DFT results

r²SCAN run on ZnRh2O4 spinel finished: crystallographic density Dx = 7.20 g/cc, energy above the convex hull of competing phases = -37 meV/atom, atomisation energy per atom = 4.53 eV per atom
r²SCAN run on Pd5PbSi (space group P4/mmm) finished: ΔHf = -0.50 eV per atom
r²SCAN run on CaZrO3 (space group R3c) finished: slope of wavenumber versus pressure for the highest mode at the Brillouin zone centre = 5.56 cm⁻¹ per GPa, mode Grüneisen parameter γi for the highest zone-centre optical mode = 1.10, pressure slope dν/dP of the highest-wavenumber Raman band = 6.31 cm⁻¹ per GPa, minimum Grüneisen parameter of zone-center modes above 50 cm⁻¹ = 0.13, bulk modulus B under hydrostatic conditions = 152 GPa, ω_max(Γ) without LO-TO splitting = 769 cm^-1
PBEsol, for the best-conducting or the mean polarisation run on Mg3HfPd4 (space group Im-3m), wavelength: 633, thickness: 10 finished: energy of the lowest-lying plasmon mode for the most conducting or the mean polarization = 13.27 eV
r²SCAN run on SrBe2N2 (space group I4/mcm) finished: electron density-of-states effective mass = 0.48 m_e, smallest principal value of the conduction-band effective mass tensor = 0.24 m_e, effective electron mass mn* in the direction of largest mass = 0.69 m_e, interband spacing to the next-higher band at the electron band edge = 1.33 eV, DOS effective mass md* for holes = 6.56 m_e, mh* along the lightest direction = 1.70 m_e
r²SCAN run on antiperovskite La3AlC finished: atomic volume = 28.4 Å³ per atom
at 0 K, r2SCAN run on SrZnOSe (space group P63mc) finished: max. clamped EO coefficient rij = 2.92 pm/V, maximum clamped electro-optic figure of merit n³r = 24.5 pm/V, maximum clamped n³r/ε (ε along the applied field) = 2.62 pm/V
an independent-particle absorption spectrum (r2SCAN, shifted to HSE06's gap) run on CdSiSe2S (space group C2/m) finished: birefringence value (Δn) at λ = 589 nm = 0.108, refractive index at 589 nm = 2.46, theoretical absorption onset relative to the band gap = 0.39 eV
r2SCAN+rVV10 run on Ca3PdO4 (space group Cmmm) finished: atomic volume = 13.4 Å³ per atom
GGA-PBEsol run on ordered AgCd0.5Zn0.5 (space group P4/mmm) finished: logarithmic average phonon frequency ω_log = 9.5 meV, product λ⟨ω²⟩ of EPC constant and mean square phonon frequency = 42 meV²
r²SCAN run on Ba3WO5Cl2 (space group Imm2) finished: largest e33 over all crystal orientations = 1.92 C/m², d33,max = 38.2 pC/N, largest g33 over all crystal orientations = 216.1 mV m/N, largest shear piezoelectric strain constant = 45.2 pC/N, piezoelectric d coefficient for hydrostatic loading = 32.7 pC/N, largest squared coupling factor of the longitudinal thickness mode = 34.6 %
r2SCAN+rVV10 run on MgBe2Cl6 (space group Ccce) finished: magnetic moment = 0.00 μB/atom
r²SCAN run on NiRhZn2 (space group Fm-3m) finished: crystallographic density Dx = 9.72 g/cc, energy above the convex hull of competing phases = -8 meV/atom, atomisation energy per atom = 3.63 eV per atom, density of states at the Fermi level = 0.37 per eV per atom
r2SCAN+rVV10 run on NaSi2P3 (space group Cmc21) finished: lowest optical phonon frequency at Γ = 81 cm^-1, highest Γ-point phonon frequency including LO–TO splitting = 548 cm^-1
HSE run on Cr4NbN5 (space group P-6m2) finished: theoretical band gap Eg = 0.69 eV
r²SCAN run on TiRuRhIn (space group F-43m) finished: crystallographic density Dx = 9.91 g/cc, atomisation energy per atom = 5.37 eV per atom, density of states at the Fermi level = 0.104 per eV per atom
r²SCAN run on SrPt3P (space group P4/nmm) finished: ΔHf = -0.94 eV per atom
PBE0 run on Li5OBr3 (space group Immm) finished: atomic volume = 16.5 Å³ per atom
r2SCAN+rVV10 run on MgBeGeSe4 (space group I-4) finished: crystallographic density Dx = 4.29 g/cc, energy above the convex hull of competing phases = 47 meV/atom, atomisation energy per atom = 3.72 eV per atom
r²SCAN run on Zn2GeO4 (space group Pbam) finished: electron effective mass = 0.24 m_e
derived from a calculation of effective masses (r2SCAN on HSE06+D3's structure, without spin-orbit coupling) run on Sb2S2BrCl (space group Pmn21) finished: limited DOS mass of electrons calculated with r2SCAN = 1.80 m_e
r2SCAN+rVV10 run on NaCa2ScO4 (space group Cm) finished: crystallographic density Dx = 3.51 g/cc, energy above the convex hull of competing phases = 31 meV/atom, atomisation energy per atom = 5.84 eV per atom
r²SCAN run on Ni3ZnGaGe (space group P-6m2) finished: ΔHf = -0.29 eV per atom
r2SCAN+U run on Li3MnOF3 (space group Pmmn) finished: ΔHf = -2.81 eV per atom
r²SCAN run on Sr3As11P3 (space group P1) finished: ε∞ = 9.02
r²SCAN run on LuBO3 (space group P6322) finished: low-frequency dielectric constant = 10.2
r²SCAN run on Pr2CoScO6 (space group P21/c) finished: crystallographic density Dx = 6.73 g/cc, energy above the convex hull of competing phases = -6 meV/atom
r²SCAN run on LaCu3Al2 (space group Cmmm) finished: minimum over directions of the r2SCAN phonon-limited resistivity ρ at 300 K = 13.98 uOhm cm, maximum-to-minimum directional resistivity ratio from the r²SCAN functional = 1.34, electrical resistivity due to phonon scattering at 77 K, calculated with Ziman's formula and the r2SCAN functional = 2.43 uOhm cm, r2SCAN phonon-limited TCR at 300 K = 0.367 % per K, Drude momentum relaxation time at T = 300 K calculated with r²SCAN = 12.3 fs, ħω_p (r²SCAN) = 4.99 eV
r2SCAN+rVV10 run on HgCd2Br6 (space group C2/m) finished: theoretical EP at the smallest direct gap = 0.00 eV
r2SCAN+rVV10 run on Na4Si5O12 (space group Ima2) finished: atomic volume = 13.3 Å³ per atom
r²SCAN run on Tl2ZrS3 (space group P21/m) finished: theoretical band gap Eg = 1.17 eV
r²SCAN run on BaGaH5 (space group P21) finished: ΔHf = -0.29 eV per atom